First-principles data

r2SCAN predicts that monoclinic Y-Pd-Pt compound Y8Pd2Pt [C2/m] has a states at Fermi level with spin-orbit coupling of 0.89 per eV per atom.

r2SCAN gives orthorhombic Hf-V-Fe compound HfVFe [Imma] a states at Fermi level with spin-orbit coupling of 0.62 per eV per atom and a cohesive energy with spin-orbit coupling of 5.25 eV/atom.

r2SCAN predicts that orthorhombic Ca-Mg-Au compound Ca2Mg3Au9 [C222] has a states at Fermi level with spin-orbit coupling of 0.26 per eV per atom.

r²SCAN+rVV10 gives monoclinic lanthanum yttrium telluride La3Y4Te8 [C2/m] a states at Fermi level with spin-orbit coupling of 0.50 per eV per atom.